Formula	Symmetry	Case	Method	Remark	Substitutional energy [eV]
TiSnPt2S8 (titanium tin platinum sulfide)	P2/m	Rh_Pt center (site 1 of 2), site fraction 1/4	r²SCAN+rVV10	-	0.26
intermetallic Au5Ag	Cmmm	Cu_Ag center, site fraction 1/6	DFT (r2SCAN)	-	0.20
B1 Ca3 O3 Sb1	P63/mmc	Ge_B center, site fraction 1/6	hybrid DFT (HSE06)	-	4.37
CaWO4 (calcium tungsten oxide)	C2/c	Mg_Ca center, site fraction 1/4	BEEF-vdW	-	2.35
Sb2 Sn1 Te4	R-3m	Re_Sb center, site fraction 1/8	DFT (r2SCAN)	doubtful: it includes the strain energy of another functional's geometry	1.96
akimotoite (MgSiO3)	R-3	Rh substituting for Mg, 1 in 14	DFT (r2SCAN)	-	6.74
BaWO4 (barium tungsten oxide)	C2/c	Co_W center, site fraction 1/4	r²SCAN+rVV10	doubtful: it includes the strain energy of another functional's geometry	8.78
intermetallic Nb9Mo7	Pm-3m	vanadium-for-niobium substitution (next to 7 Mo and 1 Nb), site fraction 1/18	hybrid DFT (HSE06)	-	0.26
V3B2 (vanadium boride)	P4/mbm	Sn_V center (12-fold site), site fraction 1/18	SOGGA	doubtful: it includes the strain energy of another functional's geometry	2.29
CdZn3Se2Te2	P3m1	In substituting for Cd, 1 in 4	mBEEF	doubtful: it includes the strain energy of another functional's geometry	1.07
intermetallic Ca3Ag2Zn	P4/mmm	Sc_Ca center (next to 4 Ag and 4 Zn), site fraction 1/12	r²SCAN+D3(BJ)-ATM	-	-0.13
LaPd2F8	C2/m	Rh substituting for Pd, 1 in 6	DFT (r2SCAN)	doubtful: the cells may be in different spin or electronic states, so their differences needn't come from the stated change	-1.26